Calculations on Zr2GaSb3 [P-4m2] (+2.4% shear strain between [100] and [001]) with DFT (r2SCAN) yield a density of states within about 0.2 eV of the Fermi energy of 0.339 states/eV per atom, a strain energy of 2.264 meV atom⁻¹ and a τ of 1.342 GPa.